Computed values

1. 4H-SiC (space group P63mc), Re on Si's site, on the quasi-cubic site of Si, net spin 2 μB at charge +1 and 1 μB at charge 0: DD-r²SCAN offset ΔQ of the potential energy curve minima for charge states +1 and 0 1.29 amu^½ Å, largest atomic displacement between the +1 and 0 charge states 0.08 Å
2. m-HfO2, Ru on the Hf site, μ_tot(q = +2) = 2 μB, μ_tot(q = +1) = 3 μB: HISS offset ΔQ of the potential energy curve minima for charge states +2 and +1 4.27 amu^½ Å, largest atomic displacement between the +2 and +1 charge states 0.45 Å
3. β-Si3N4 (space group P6_3/m), Sb on the N site, N site type: 3 × Si at mean 1.74 Å, spin polarization 0 μB at q = -2 and 1 μB at q = -3: HISS (remark: it has rearranged away from the named sites; one charge is never the lowest (negative U)) offset ΔQ of the potential energy curve minima for charge states -2 and -3 5.06 amu^½ Å, largest atomic displacement between the -2 and -3 charge states 0.38 Å
4. quartz (SiO2) (space group P3_221), Te on the O site, μ_tot(q = +2) = 2 μB, μ_tot(q = +1) = 1 μB, q = +1 in a metastable atomic configuration: HSE06 hybrid DFT offset ΔQ of the potential energy curve minima for charge states +2 and +1 3.41 amu^½ Å, largest atomic displacement between the +2 and +1 charge states 0.24 Å